DFT results

compound & space group & case & functional & result \\
\hline
SmRhBi & Pnma & (101) surface & r2SCAN+rVV10 & surface energy σ 1.20 J/m2 \\
Ag$_7$ZnCr$_8$Zr$_8$S$_{32}$ & Fmm2, no. 42 & - & r2SCAN & theoretical density 4.34 g/cm^3; ΔE vs. competing phases 22 meV atom⁻¹; E$_{coh}$ per atom 4.58 eV per atom; total density of states (TDOS) at E$_F$ 0.19 per eV per atom \\
BaPdGe$_3$ & I4mm, no. 107 & - & r2SCAN & E$_f$ -0.58 eV per atom \\
GaAlO$_2$(101) slab & Ima2, no. 46 & - & r2SCAN & surface energy σ 0.82 J/m2 \\
MgZn$_2$Se$_3$ & Cc, no. 9 & Sb substitutional on Mg (Sb$_{Mg}$) & the study of a defect in HSE06 (with r2SCAN's lattice and size correction) & donor level below the CBM (HSE06) 0.72 eV; HSE06 defect acceptor level above the VBM 2.55 eV; deepest defect level from the nearest band edge (HSE06) 0.72 eV \\
K$_2$Pb$_2$Ge$_2$O$_7$ & P$\bar{3}$, no. 147 & - & HSE06 & computed band gap E$_g$ 4.22 eV \\
Ag$_2$CdSiTe$_4$ & I$\bar{4}$2m, no. 121 & - & HSE06 & E$_f$ -0.28 eV per atom \\
PdAl & R-3 & (41-50) surface & r2SCAN+rVV10 & surface energy σ 1.85 J/m2 \\